[r²SCAN] Sr2Nb5O9 (P4/mmm), (001) surface (remark: on the Sr side of (001), C next to Sr, H to Nb and Sr): barrier to splitting gaseous CH4 in r2SCAN = 0.90 eV, transition-state energy for splitting CH4 in r2SCAN = 0.90 eV
[r²SCAN] Sc4NiAg3 (P4/mmm): energy of formation = -0.30 eV/atom